DFT results

Formula, Case, Theory, Remark, Result
amorphous InGaZnO4 capped with amorphous HfO2, In atom (bonded to 5 O at 2.03 to 2.26 Å; 3.2 Å from the defect's centre; 0.2 Å into the amorphous InGaZnO4 from the interface) at an O vacancy (charge +2; 1.9 Å into the amorphous HfO2 from the interface) in a stack, PBEsol ΔSCF on HSE06 geometries, atoms' shifts narrowly missed their lab check; one small model of the interface; includes a wider rearrangement of the stack; atoms move off their sites; the defect has rebonded away from its first site, In 3d core-level shift relative to the same atom in the defect-free structure 0.10 eV; initial-state term of ΔEB(In 3d) relative to the same atom in the defect-free model 0.09 eV; final-state contribution to the In 3d core-level shift relative to the same atom without the defect 0.01 eV
amorphous indium-zinc oxide (1:2 In:Zn), "In atom (with a share of the trapped electrons; neighbours O at 2.10, 2.13, 2.17 and 2.18 Å; nearest metal In at 2.91 Å; 2.94 Å from the defect) at interstitial H (charge -1; as a hydroxyl; nearest metals Zn at 2.5 Å, Zn at 2.6 Å, Zn at 2.7 Å, Zn at 2.8 Å and Zn at 2.9 Å)", r2SCAN ΔSCF, "not checked against measurements; a learned potential made the glass; it may ionize in a larger cell; metals trap two of the electrons, and in HSE06 such forms are almost never as stable as charge +1; includes a lasting rearrangement of the glass; without the cell's charged background, about 0.2 eV higher per unit of positive charge", In 3d core-level binding energy shift relative to the In average in the defect-free film -0.36 eV
CuAu-type In0.5Ga0.5As, "H_i–S_As center, In and Ga in alternate (001) planes (the real alloy is mostly random), charge 0, atom: In with 1 S at 2.57 Å and 3 As at 2.61 to 2.63 Å, 2.6 Å from the defect", PBEsol ΔSCF on r2SCAN geometries, "such values missed their lab check, which had only other elements; one k-point can split like atoms by about 0.3 eV", "EB(In 3d) − EB(In 3d, perfect crystal) 0.24 eV"
amorphous In-Zn oxide (In:Zn = 5:1), metal with a share of the trapped electrons at an O vacancy (charge 0), HSE06 ΔSCF on r2SCAN geometries, not checked against measurements; a learned potential made the glass; most sites may ionize in a larger cell; some sites aren't minima in HSE06; some sites include a lasting rearrangement of the glass, In 3d XPS binding-energy shift from the element's average in the defect-free film (mean over the 7 sites 5-fold coordinated by O) -0.38 eV
amorphous indium gallium zinc oxide with an atomic ratio of In:Ga:Zn = 4:1:1, "In atom (neighbours O at 2.07, 2.14, 2.14, 2.17 and 2.26 Å; nearest metal In at 3.25 Å; 2.89 Å from the defect) at interstitial H (charge +1; as a hydroxyl; nearest metals Ga at 2.7 Å, In at 2.7 Å, In at 2.8 Å, In at 2.9 Å and In at 3.0 Å)", LAK ΔSCF on r2SCAN geometries, "not checked against measurements; a learned potential made the glass; includes a lasting rearrangement of the glass; without the cell's charged background, about 0.2 eV higher per unit of positive charge", In 3d core-level binding energy shift relative to the In average in the defect-free film 0.63 eV
amorphous indium gallium zinc oxide with an atomic ratio of In:Ga:Zn = 10:1:1, "In atom (with a share of the trapped electrons; neighbours O at 2.17, 2.19, 2.20 and 2.39 Å; nearest metal In at 2.97 Å; 1.95 Å from the defect) at an O vacancy with one H 3.6 Å away (charge -1; as H on metal; the missing O was bonded to 3 In and 1 Zn; the metals nearest to the vacant site are In at 1.7 Å, In at 2.0 Å, In at 2.3 Å, In at 3.5 Å and In at 3.9 Å)", LAK ΔSCF on r2SCAN geometries, "not checked against measurements; a learned potential made the glass; it may ionize in a larger cell; metals trap two of the electrons, and in HSE06 such forms are almost never as stable as charge +1; without the cell's charged background, about 0.2 eV higher per unit of positive charge", In 3d core-level binding energy shift relative to the In average in the defect-free film -0.71 eV
amorphous In-Ga-Zn oxide (In:Ga:Zn = 2:1:2), "In atom (neighbours O at 2.04, 2.07, 2.12, 2.28 and 2.45 Å; nearest metal In at 3.19 Å; 2.77 Å from the defect) at interstitial H (charge +1; as a hydroxyl; nearest metals Zn at 2.5 Å, Zn at 2.6 Å, In at 2.8 Å, In at 2.8 Å and In at 3.2 Å)", LAK ΔSCF on r2SCAN geometries, "not checked against measurements; a learned potential made the glass; includes a lasting rearrangement of the glass; without the cell's charged background, about 0.2 eV higher per unit of positive charge", In 3d core-level binding energy shift relative to the In average in the defect-free film 0.67 eV
amorphous indium gallium zinc oxide with an atomic ratio of In:Ga:Zn = 3:1:1, "In atom (neighbours O at 1.99, 2.06, 2.18, 2.29 and 2.61 Å; nearest metal In at 3.16 Å; 2.46 Å from the defect) at an O vacancy (charge +2; the missing O was bonded to 3 In; nearest metals In at 2.2 Å, In at 2.5 Å, In at 3.1 Å, Ga at 3.5 Å and In at 3.5 Å)", r2SCAN ΔSCF, "not checked against measurements; a learned potential made the glass; without the cell's charged background, about 0.2 eV higher per unit of positive charge", In 3d core-level binding energy shift relative to the In average in the defect-free film 0.80 eV
amorphous indium-zinc oxide (2:1 In:Zn), "In atom (neighbours O at 2.05, 2.07, 2.09, 2.18 and 2.24 Å; nearest metal Zn at 2.90 Å; 2.28 Å from the defect) at an O vacancy (charge +2; the missing O was bonded to 4 In; nearest metals In at 2.1 Å, In at 2.3 Å, In at 2.5 Å, In at 2.6 Å and In at 3.3 Å)", LAK ΔSCF on r2SCAN geometries, "not checked against measurements; a learned potential made the glass; without the cell's charged background, about 0.2 eV higher per unit of positive charge", In 3d core-level binding energy shift relative to the In average in the defect-free film -0.11 eV
amorphous indium gallium zinc oxide with an atomic ratio of In:Ga:Zn = 1:1:2, "random atom, non-defective", LAK ΔSCF on r2SCAN geometries, not checked against measurements; a learned potential made the glass, "mean In 3d binding energy of 16 sites minus that of all In atoms in the defect-free film -0.12 eV; ΔBE(In 3d) relative to the In mean in the defect-free film (min of 16 sites) -0.61 eV; maximum ΔEB(In 3d) over 16 sites, referenced to the mean for In in the defect-free film 0.27 eV; intersite spread in the chemical shift of the In 3d photoelectron binding energy (1σ, 16 sites) 0.24 eV; In 3d XPS binding-energy shift from the element's average in the defect-free film (mean over the 5 sites 5-fold coordinated by O) 0.05 eV; In 3d XPS binding-energy shift from the element's average in the defect-free film (mean over the 11 sites 6-fold coordinated by O) -0.20 eV"
amorphous form of In2O3, "In atom (with a share of the trapped electrons; neighbours O at 2.13, 2.23, 2.27 and 2.31 Å; nearest metal In at 2.85 Å; 1.89 Å from the defect) at an O vacancy holding one H (charge -1; as H on metal; the missing O was bonded to 3 In; nearest metals In at 1.7 Å, In at 1.9 Å, In at 2.2 Å, In at 3.3 Å and In at 3.7 Å)", HSE06 ΔSCF on r2SCAN geometries, "not checked against measurements; a learned potential made the glass; the structure isn't a minimum in HSE06; it may ionize in a larger cell; metals trap two of the electrons, and in HSE06 such forms are almost never as stable as charge +1; without the cell's charged background, about 0.2 eV higher per unit of positive charge", In 3d core-level binding energy shift relative to the In average in the defect-free film -0.17 eV
amorphous In-Ga-Zn oxide (In:Ga:Zn = 5:1:6), "In atom (neighbours O at 2.08, 2.11, 2.24, 2.26, 2.27 and 2.29 Å; nearest metal In at 3.07 Å; 2.6 Å from the defect) at interstitial H (charge +1; as a hydroxyl; nearest metals In at 2.4 Å, Zn at 2.5 Å, In at 2.6 Å, In at 2.7 Å and In at 3.0 Å)", r2SCAN ΔSCF, "not checked against measurements; a learned potential made the glass; without the cell's charged background, about 0.2 eV higher per unit of positive charge", In 3d core-level binding energy shift relative to the In average in the defect-free film 0.30 eV
amorphous indium gallium zinc oxide with an atomic ratio of In:Ga:Zn = 2:1:3, "In atom (with a share of the trapped electrons; neighbours O at 2.12, 2.37, 2.39, 2.40 and 2.50 Å; nearest metal Zn at 2.70 Å; 2.66 Å from the defect) at interstitial H (charge -1; as a hydroxyl; nearest metals Zn at 2.5 Å, Zn at 2.5 Å, In at 2.7 Å, Ga at 2.7 Å and Zn at 3.2 Å)", r2SCAN ΔSCF, "not checked against measurements; a learned potential made the glass; it may ionize in a larger cell; metals trap two of the electrons, and in HSE06 such forms are almost never as stable as charge +1; without the cell's charged background, about 0.2 eV higher per unit of positive charge", In 3d core-level binding energy shift relative to the In average in the defect-free film -0.65 eV
amorphous InGa3Zn2O8 capped with amorphous HfO2, In atom (bonded to 6 O at 2.04 to 2.38 Å; 1.5 Å from the defect's centre; 2.3 Å into the amorphous InGa3Zn2O8 from the interface) at a Ga vacancy with added 2 H (charge +2; spin moment 1 μB; 2.3 Å into the amorphous InGa3Zn2O8 from the interface) in a stack, r2SCAN ΔSCF on HSE06 geometries, atoms' shifts narrowly missed their lab check; one small model of the interface; the mean of any spin-split line; includes a wider rearrangement of the stack; an unsure alignment; atoms move off their sites; the passivant doesn't stay bonded at the defect, ΔEB(In 3d) referenced to the average line position inside the a-InGa3Zn2O8 layer without the defect 0.21 eV
amorphous indium-zinc oxide (1:3 In:Zn), "In atom (with a share of the trapped electrons; neighbours O at 2.14, 2.16, 2.17 and 2.22 Å; nearest metal In at 2.93 Å; 1.98 Å from the defect) at an O vacancy (charge 0; the missing O was bonded to 2 In and 1 Zn; nearest metals In at 2.0 Å, In at 2.1 Å, Zn at 2.6 Å, Zn at 2.8 Å and Zn at 3.4 Å)", HSE06 ΔSCF on r2SCAN geometries, not checked against measurements; a learned potential made the glass; it may ionize in a larger cell, In 3d core-level binding energy shift relative to the In average in the defect-free film -0.65 eV
melt-quenched amorphous InGaZnO4 (quench rate 3 K/ps), "In atom (with a share of the trapped electrons; neighbours O at 2.14, 2.20, 2.21, 2.24 and 2.65 Å; nearest metal In at 2.67 Å; 5.9 Å from the defect) at interstitial H (charge -1; as a hydroxyl; nearest metals Ga at 2.4 Å, Zn at 2.4 Å, In at 2.5 Å, In at 2.8 Å and Ga at 3.3 Å)", HSE06 ΔSCF on r2SCAN geometries, "not checked against measurements; a learned potential made the glass; it may ionize in a larger cell; metals trap two of the electrons, and in HSE06 such forms are almost never as stable as charge +1; includes a lasting rearrangement of the glass; without the cell's charged background, about 0.2 eV higher per unit of positive charge", In 3d core-level binding energy shift relative to the In average in the defect-free film -0.88 eV